Computed values

- Hf4TaSe10 in P-3m1, #164: HSE06+D3(BJ) density of electronic states g(E) within roughly 0.4 eV on either side of the Fermi level 0.152 states/eV per atom
- W2Re2SSe7 in P1, #1, neutral F interstitial, 24 atoms per supercell: rVV10 density of electronic states g(E) within roughly 0.4 eV on either side of the Fermi level 0.340 states/eV per atom
- Ru2CoNiAl4 in Cmmm, #65: AM05 density of electronic states g(E) within roughly 0.4 eV on either side of the Fermi level 0.400 states/eV per atom
- SrCa6Mg2 in P4/mmm, neutral Sr vacancy, 36-atom cell: PBEsol density of electronic states g(E) within roughly 0.4 eV on either side of the Fermi level 1.143 states/eV per atom
- Ca2Zn4InGa3 in P-4m2, #115, Mg on the In site, substitution level 1/4: HISS density of electronic states g(E) within roughly 0.4 eV on either side of the Fermi level 0.283 states/eV per atom
- Ni3ZnAl2 in P4/mmm, Pb substituting for Al, 1 in 8: PBEsol density of electronic states g(E) within roughly 0.4 eV on either side of the Fermi level 0.504 states/eV per atom
- ZnPbSe2 in P4/mmm, #123: TASK density of electronic states g(E) within roughly 0.4 eV on either side of the Fermi level 0.150 states/eV per atom
- beta-TiCu4: r2SCAN+rVV10 density of electronic states g(E) within roughly 0.4 eV on either side of the Fermi level 0.389 states/eV per atom
- In4Se3S2 in C2/m, #12: r2SCAN density of electronic states g(E) within roughly 0.4 eV on either side of the Fermi level 0.233 states/eV per atom
- Ba3Sc2O7 in I4/mmm, #139, neutral missing Ba atom (9-fold site), 60 atoms per supercell: AM05 (remark: doubtful: a missing or small moment may come from starting with too little spin, or none) density of electronic states g(E) within roughly 0.4 eV on either side of the Fermi level 1.014 states/eV per atom
- TiNi2Si2 in I4/mmm, #139, neutral C interstitial, 25 atoms per supercell: HSE06 density of electronic states g(E) within roughly 0.4 eV on either side of the Fermi level 0.404 states/eV per atom
- CoAuSn6 in R-3, Ni substituting for Co, 1 in 4: r2SCAN density of electronic states g(E) within roughly 0.4 eV on either side of the Fermi level 0.440 states/eV per atom
- CaMg14Hf in P4/mmm, #123, neutral missing Mg atom (site 2 of 5), 32 atoms per supercell: LAK density of electronic states g(E) within roughly 0.4 eV on either side of the Fermi level 0.527 states/eV per atom
- Mo2TaNb3Al2C6 in Pm, #6: r2SCAN density of electronic states g(E) within roughly 0.4 eV on either side of the Fermi level 0.349 states/eV per atom, MoNb2AlC3–MoTa2AlC3 mixing energy (R3m endmembers as reference) -4.950 meV per atom
- Ir4MgZnAl2 in I4/mmm, #139: PBEsol density of electronic states g(E) within roughly 0.4 eV on either side of the Fermi level 0.382 states/eV per atom, polycrystalline shear modulus in the Voigt-Reuss-Hill approximation 120.5 GPa, Young's modulus (Voigt–Reuss–Hill average) 306.7 GPa, highest zone-center phonon frequency of the computed cell 381.9 cm^-1, Ir2ZnAl–Ir2MgAl mixing energy (P4/mmm endmembers as reference) -5.554 meV per atom, νH 0.273
- NbMo2Se4Te2, neutral missing Mo atom (next to 6 Se) in a sheet, 27 atoms per supercell: r2SCAN density of electronic states g(E) within roughly 0.4 eV on either side of the Fermi level 0.474 states/eV per atom
- MnFe2Ni in P4mm, #99, Al on the Ni site, substitution level 1/9: BEEF-vdW (remark: doubtful: the cells may be in different spin or electronic states, so their differences needn't come from the stated change) density of electronic states g(E) within roughly 0.4 eV on either side of the Fermi level 1.138 states/eV per atom, spin polarisation in the vicinity of the Fermi level -7.65 %, total spin moment ms of the cell 23.84 μ_B, max. atomic spin moment ms 2.390 μ_B
- WMoAl10 in P312, #149, neutral W-on-Al antisite defect (site 2 of 5), 36 atoms per supercell: PBEsol density of electronic states g(E) within roughly 0.4 eV on either side of the Fermi level 0.303 states/eV per atom
- LaIrPdAs2 in P4/nmm, #129: optB88-vdW density of electronic states g(E) within roughly 0.4 eV on either side of the Fermi level 0.460 states/eV per atom
- NbS in P3m1, Mn substituting for Nb, 1 in 18: r2SCAN density of electronic states g(E) within roughly 0.4 eV on either side of the Fermi level 0.555 states/eV per atom, spin polarisation in the vicinity of the Fermi level -3.60 %, total spin moment ms of the cell 3.38 μ_B, max. atomic spin moment ms 3.959 μ_B
- Sc3Fe2Co7 in R-3m, #166, Os on the Fe site, substitution level 1/6: PBEsol density of electronic states g(E) within roughly 0.4 eV on either side of the Fermi level 1.257 states/eV per atom, spin polarisation in the vicinity of the Fermi level -28.95 %, total spin moment ms of the cell 25.56 μ_B, max. atomic spin moment ms 2.214 μ_B
- Ba4BiSe2 in I4_1/amd, #141: HSE06 (remark: doubtful: the average over energy may be far from the value at the Fermi level itself, and can even change the other way) density of electronic states g(E) within roughly 0.4 eV on either side of the Fermi level 0.570 states/eV per atom
- HfNbTi2O8 in Pmm2, #25: r2SCAN density of electronic states g(E) within roughly 0.4 eV on either side of the Fermi level 0.434 states/eV per atom
- Mo2ReSnS8 in Cm: HSE06 density of electronic states g(E) within roughly 0.4 eV on either side of the Fermi level 0.056 states/eV per atom